Computed values

| Formula | Space group | Method | Calculated bandgap [eV] |
|---|---|---|---|
| rhombohedral LuCoH6 | R-3m | r²SCAN0 | 3.21 |